[r2SCAN] tetragonal PdP₄S₅ (P4₂/mnm, no. 136): magnetic moment per atom = 0.00 Bohr magnetons per atom
[r2SCAN] tetragonal La₃Cr₂N₆ (I4/mmm, no. 139): crystal density = 6.77 g/cm³, decomposition energy (negative if stable) = 111 meV per atom, atomization energy per atom = 5.51 eV per atom, DOS at the Fermi level = 0.37 per eV per atom